DFT results

## MgZnO2 (P4/nmm), +1.5% axial strain in the [100] direction
PBEsol results
energy difference ΔE with respect to the unstrained lattice: 1.525 meV per atom
σ (uniaxial, tension positive): 3.571 GPa

## YClBr2 (C2/m), biaxially strained by +2.25% in the (001) plane
PET-MAD-S 1.6+D3(BJ) (machine-learned potential) results
energy difference ΔE with respect to the unstrained lattice: 3.730 meV per atom
average in-plane stress (σxx + σyy)/2 (tensile > 0): 0.765 GPa

## ScHfZr3 (Cm), +2.4% biaxial strain in the (001) plane, other dimensions held
PET-OMat-S (machine-learned potential) results
energy difference ΔE with respect to the unstrained lattice: 14.10 meV per atom
average in-plane stress (σxx + σyy)/2 (tensile > 0): 3.925 GPa

## CdGa2O4 (P-42m), biaxially strained by +1.2% in the (001) plane
r2SCAN results
energy difference ΔE with respect to the unstrained lattice: 1.875 meV per atom
average in-plane stress (σxx + σyy)/2 (tensile > 0): 1.750 GPa

## half-Heusler TiPtGe, biaxially strained by +0.8% in the (001) plane
AM05 results
energy difference ΔE with respect to the unstrained lattice: 1.268 meV per atom
average in-plane stress (σxx + σyy)/2 (tensile > 0): 1.498 GPa

## GaAlAsSb (P3m1), biaxially strained by -1.2% in the (0001) plane
PBEsol results
energy difference ΔE with respect to the unstrained lattice: 3.659 meV per atom
average in-plane stress (σxx + σyy)/2 (tensile > 0): -1.769 GPa

## TaPtAl (F-43m), -3.6% axial strain in the [110] direction
mBEEF results
energy difference ΔE with respect to the unstrained lattice: 17.43 meV per atom
σ (uniaxial, tension positive): -8.410 GPa

## NiAs-type SnCu, biaxially strained by -2.4% in the (10-10) plane
PBEsol results
remark: doubtful
energy difference ΔE with respect to the unstrained lattice: 8.759 meV per atom